Relaxed structures from a DFT study of Al substituting for Si at the (131) twin boundary in C54 TiSi2

They can include metastable forms and reference structures, such as a clean host or a free molecule. Learned potentials proposed many of the starting structures, and made any amorphous part.

A bicrystal and its third vector (AlSi95Ti48), relaxed in r2SCAN:
144
Lattice="6.2637 7.4844 -0.0123 -3.5063 7.4844 0.0008 -0.0366 -0.0144 27.5056" pbc="T T T"
Ti 1.406 2.969 0.411
Si 0.344 5.361 0.413
Si -0.896 8.068 0.447
Si 3.99 8.068 0.447
Ti 2.785 10.453 0.411
Si 1.724 12.847 0.401
Si 0.214 0.784 0.936
Si 1.593 8.266 0.933
Ti -2.134 5.878 0.979
Ti 2.751 5.877 0.964
Si -1.051 3.4 1.137
Si 0.327 10.884 1.124
Ti 0.254 6.977 2.638
Ti 5.14 6.978 2.626
Si 1.454 4.508 2.734
Si -0.919 9.438 2.675
Si 3.966 9.437 2.673
Si 2.834 11.992 2.735
Si -0.994 4.835 3.247
Si 3.89 4.835 3.231
Ti 1.531 9.865 3.237
Ti 0.153 2.381 3.25
Si -2.193 7.373 3.313
Si 2.691 7.372 3.297
Ti 2.603 3.521 4.991
Si 1.425 5.995 4.969
Si 0.273 8.526 5.018
Si 5.16 8.524 5.018
Ti 3.983 11.007 4.996
Si 2.806 13.481 4.972
Ti 3.867 6.386 5.539
Si -2.173 8.86 5.519
Si 2.715 8.858 5.509
Si 0.163 3.906 5.591
Ti -1.018 6.388 5.558
Si 1.54 11.391 5.573
Si -1.112 2.502 7.237
Si 0.263 9.983 7.216
Si -2.281 5.046 7.319
Si 2.604 5.04 7.298
Ti -3.444 7.516 7.274
Ti 1.439 7.514 7.263
Ti 1.327 2.9 7.842
Si 0.16 5.388 7.831
Ti 2.705 10.388 7.827
Si 1.535 12.872 7.808
Si -1.003 7.907 7.884
Si 3.877 7.904 7.869
Ti -1.116 4.033 9.549
Si 2.598 6.5 9.529
Ti 0.256 11.519 9.532
Si 0.044 1.548 9.583
Si -2.277 6.511 9.56
Si 1.422 9.029 9.553
Si 1.324 4.415 10.15
Si -1.025 9.387 10.082
Si 3.869 9.398 10.062
Si 2.706 11.899 10.133
Ti 0.16 6.895 10.206
Ti 5.04 6.892 10.164
Ti 2.647 8.058 11.811
Si 1.419 10.576 11.81
Si 0.033 3.084 11.861
Si 3.753 5.545 11.921
Ti -2.226 8.052 11.906
Si -1.138 5.579 12
Si 0.237 8.538 12.269
Si 5.092 8.495 12.261
Si 2.705 13.282 12.346
Ti 2.457 3.407 12.416
Si 1.352 5.823 12.394
Ti 3.831 10.893 12.408
Si 0.977 2.085 14.138
Al 3.499 6.861 14.142
Si 2.355 9.491 14.113
Ti 1.332 11.913 14.149
Ti -0.076 4.483 14.183
Si -1.327 6.885 14.204
Ti 4.848 9.09 14.742
Si 2.455 14.141 14.725
Si 1.029 6.669 14.806
Ti -0.079 9.073 14.764
Si 2.386 4.068 14.888
Si 3.754 11.518 14.891
Si -1.274 5.502 16.443
Si 3.621 5.508 16.439
Ti -2.455 7.965 16.394
Ti 2.413 7.974 16.433
Si -0.134 2.954 16.52
Si 1.241 10.437 16.5
Ti 1.162 5.077 17.016
Si 4.872 7.574 17.031
Si -1.198 10.107 17.009
Si 3.689 10.11 17.002
Ti 2.545 12.558 17.008
Si -0.019 7.571 17.089
Si 1.261 8.952 18.746
Si -0.116 1.458 18.751
Ti -1.29 3.937 18.777
Si -2.467 6.418 18.8
Si 2.422 6.421 18.788
Ti 0.087 11.426 18.764
Si 1.15 3.551 19.348
Si -0.019 6.084 19.303
Si 4.867 6.087 19.283
Ti -1.18 8.556 19.324
Ti 3.709 8.558 19.31
Si 2.528 11.041 19.343
Si 2.427 4.958 20.992
Ti 6.135 7.428 21.044
Si 3.806 12.443 20.989
Ti 1.249 7.43 21.059
Si 0.088 9.902 21.078
Si 4.973 9.9 21.072
Si 1.154 2.073 21.583
Ti -0.013 4.556 21.626
Si 3.694 7.037 21.645
Si 2.535 9.558 21.58
Ti 1.366 12.042 21.612
Si -1.191 7.036 21.661
Ti 2.428 3.43 23.307
Si 1.276 5.916 23.338
Si 0.08 8.433 23.313
Si 4.966 8.432 23.311
Ti 3.807 10.913 23.306
Si 2.655 13.4 23.336
Si 3.728 5.559 23.838
Si -0.017 3.04 23.916
Si -1.157 5.558 23.853
Ti -2.356 8.054 23.937
Ti 2.53 8.054 23.935
Si 1.362 10.526 23.903
Si 1.254 4.346 25.614
Si 2.632 11.829 25.613
Ti 0.032 6.879 25.702
Ti 4.917 6.879 25.688
Si -1.069 9.343 25.749
Si 3.816 9.342 25.748
Si -2.421 6.402 25.983
Si 2.464 6.404 25.968
Si -0.035 1.655 26.094
Si 1.344 9.139 26.081
Ti -1.171 4.032 26.174
Ti 0.209 11.517 26.163
